Calculated properties

[r2SCAN-D4//ωB97X-D3(BJ)] gas-phase dissociation Zr(MeCp)2(OMe) → Zr(MeCp)(OMe) + MeCp (remark: not checked against measurements): dissociation energy at 0 K = 4.16 eV
[DFT (LDA)] P21/c-phase Hf0.5Zr0.5O2 doped with phosphorus (12.5% of cation sites), charge-balanced by cation vacancies (3.12% of cation sites), fully relaxed, single Zr14Hf13P4O64 SQS (remark: not checked against measurements): calculated electronic band gap (counting any defect levels) = 3.5 eV
[PBEsol + Boltzmann transport with a constant mean free path] Nb4NiSi in P4/mcc, No. 124, r2SCAN lattice parameters and atomic positions (remark: the same calculation in r2SCAN missed its lab check; so anisotropic that a polycrystal's value can lie far from the mean): effective carrier density derived from the magnitude of the averaged Hall coefficient at 295 K = 1.92 ×10²² cm⁻³, 295 K Hall mobility per nm of MFP = 2.14 cm²/(V s)
[RPBE//r2SCAN+rVV10] clean Cu(111) surface, reaction SiMe3(NMe2) → SiMe3* + NMe2* (SiMe3(NMe2) = (dimethylamino)trimethylsilane), 0.88 nm² of surface per supercell (remark: r2SCAN+rVV10 missed its lab check on barriers): activation barrier from the adsorbed state = 2.20 eV, transition-state energy referenced to the reactants at infinite separation = 2.96 eV
[HSE06-D3(BJ)//r2SCAN+rVV10] native oxide of molybdenum, modeled as amorphous MoO3 with 4.1 OH per nm², reaction MoO2Br2 → MoO2Br* + Br*, 1.46 nm² of surface per supercell (remark: not checked against measurements; one patch of a glass that a learned potential made): adsorbed-product state energy with respect to the isolated reactants = -0.54 eV
[r2SCAN+rVV10 with PBEsol's Born charges and ε∞] Ta-doped anatase TiO2 (4 Ta on Ti sites and 1 Ti vacancy per 12 formula units), lowest-energy configuration found, relaxed to zero stress, space group P1, parent anatase axes with a ≤ b, single domain at 0 K and constant strain (remark: this method missed its lab check): secant permittivity along b between ±1 MV/cm = 52.7, polarization change ΔP along b under a field of 1 MV/cm applied in the stiffer sense = 4.45 μC/cm2, dielectric energy density at 1 MV/cm applied in the less easily polarised sense of the b axis = 2.19 J/cm³, induced polarization ΔP at E = 1 MV/cm in the more polarizable sense of b = 4.70 μC/cm2, W_st (1 MV/cm, E ∥ b, softer sense) = 2.35 J/cm³
[transition-state theory on r2SCAN+rVV10] hydroxylated α-cristobalite SiO2(101) with 4.9 single silanols per nm², reaction O-Hf(NEtMe)3* + glycol → O-Hf(NEtMe)2(OCH2CH2OH)* + HNEtMe (co-reactant's ligand exchange; following O-H* + Hf(NEtMe)4 → O-Hf(NEtMe)3* + HNEtMe; the grafted Hf is bonded to one O and one OH of the surface), slab model with a 1.63 nm² lateral cell (remark: this method missed its lab check on barriers): log₁₀ of the first-order rate constant for reaction from the adsorbed state, in s⁻¹, at 100 °C = 11.2, log₁₀ of the first-order rate constant for reaction from the adsorbed state, in s⁻¹, at 200 °C = 11.4, log₁₀ of the first-order rate constant for reaction from the adsorbed state, in s⁻¹, at 300 °C = 11.6, log₁₀ of the first-order rate constant for reaction from the adsorbed state, in s⁻¹, at 400 °C = 11.7
[DFT-r2SCAN] Si substituting for Ti at the (131) twin boundary in C54 TiSi2, 1.37 solute atoms per nm², with a the shortest axis and c the longest: nearest-neighbor Si-Si distance (shortest) = 2.46 Å, minimum Si-Ti internuclear distance = 2.75 Å, silicon solute charge by Bader partitioning = -0.19 e, Δδ_n (normal expansion, relative to clean GB) = 0.02 Å
[HSE06 on r2SCAN geometries] a-In-Ga-O (cation ratio In:Ga = 1:2), O atom (bonded to 2 In and 2 Ga; 2.55 Å from the defect) at an O vacancy holding one H (charge -1; as H on metal; the missing O was bonded to 2 In and 1 Ga; nearest metals Ga at 1.5 Å, In at 2.0 Å, In at 2.4 Å, Ga at 3.0 Å and Ga at 3.4 Å) (remark: such values missed their lab check; a learned potential made the glass; metals trap two of the electrons, and in HSE06 such forms are almost never as stable as charge +1): ¹⁷O NMR quadrupolar coupling parameter C_Q = -2.38 MHz
[transition-state theory on rev-vdW-DF2//r2SCAN+rVV10] bare (100) face of TiN, RuO4 adsorbed on a full inhibitor layer of 3-hexyne (bound by hexyne → C6H9* + ½ H2; 2.8 per nm²), 1.78 nm² slab cell, gas phase at 10 Pa (remark: not checked against measurements; its electronic state is in doubt; with estimated vibrations): log10 θ_eq of the intact molecule at 250 °C, neglecting reactions = 0.0
[RPBE on rescaled rev-vdW-DF2 geometries] F-doped stepped Ru(10-15) (one dopant atom on the Ru site 2.3 Å below the surface) (remark: the same calculation in rev-vdW-DF2 missed its lab check on pure metals; metastable, as the impurity lies over 1 eV lower away from the site): E_f(F_Ru) vs. HF(g) − 0.5 H2(g) and solid Ru = 4.24 eV, segregation energy relative to the equivalent site 3.9 Å below the surface (negative if this site is favored) = -0.41 eV
[DFT-r2SCAN] tetragonal (P42/nmc) HfO2 with Ti on 6.25% of the cation sites, clamped to the polar phase's (111) plane at -2% biaxial strain, in its own lowest orientation, one quasi-random Hf30Ti2O64 cell (remark: the same calculation in r2SCAN+rVV10 missed its lab check; the tetragonal cell is distorted, and is tetragonal only on average): orientationally averaged static dielectric constant, clamped cell = 23.9, out-of-plane static permittivity at fixed strain, fourfold axis about 55° from the film normal = 18.1, minimum principal static dielectric constant (clamped, constant strain) = 16.0, intermediate principal component of the static permittivity tensor (clamped) = 21.4, largest principal low-frequency dielectric constant, clamped (fixed strain) = 34.2